Calculated properties

[r2SCAN] rutile MnF2 in P42/mnm: energy difference E(fluorite) − E(this structure) = 34 meV per atom
[r2SCAN] beta-PbO₂ in P4₂/mnm, tetragonal: energy difference E(fluorite) − E(this structure) = 120 meV per atom